Sr2Pt4As2P(1 1 4) slab (I-4m2) by RPBE -> RPBE adsorption energy of H -0.12 eV, CO adsorption energy using the revised PBE functional of Hammer, Hansen and Nørskov -1.16 eV, H adsorption energy minus CO adsorption energy (RPBE) 1.04 eV
ScIrO4 (P21/c) by DFT (r2SCAN) -> enthalpy of formation -2.1 eV per atom
LiSc(SeO4)2 (I-4) by DFT (r2SCAN) -> electronic part of the relative permittivity (ε_el) 3.75, lowest zone-center optical phonon frequency 114 cm-1, highest zone-centre phonon wavenumber with the longitudinal-optical (LO) correction 921 cm-1
W3Al4Ge2 (C2) by DFT (r2SCAN) -> magnetization M 0.0 Bohr magnetons per atom